Simulation summary

When O-deficient site (V_O) with added S close to the a-Al₂O₃/a-InGaZnO₄ interface (0.6 Å from interface 1 on the amorphous Al₂O₃ side) is calculated with r²SCAN (remark: one site in one model; includes a wider rearrangement of the stack; the same calculation in HSE06 missed its lab check), the defect level (+2/0) above EV of a-InGaZnO₄ is 1.16 eV.
We ran HISS on oxygen vacancy near the a-SiO₂/a-InGaZnO₄ interface (interface 2, depth 3.1 Å into a-InGaZnO₄, CN(Ga) = 1, CN(In) = 1, CN(Zn) = 1) (remark: one site in one model; a metastable level in HSE06; the glass itself may hold the carrier; not converged with the cell's size; a lower structure may be missing; the same calculation in HSE06 missed its lab check) and found that its defect level (+2/+1) above EV of a-InGaZnO₄ is 3.05 eV.
When an O vacancy near the interface of amorphous HfO2 on amorphous InGaZnO4 (4.3 Å into the amorphous HfO2 from interface 1, at a site bonded to 3 Hf) is calculated with TASK (remark: one site in one model; one charge is only metastable; a nearby site is lower; a lower state of another sort isn't counted; includes a wider rearrangement of the stack; a charge may be bound only by the small cell; a lower structure may be missing; the same calculation in HSE06 missed its lab check), the defect level (+2/0) above EV of a-InGaZnO₄ is 3.56 eV.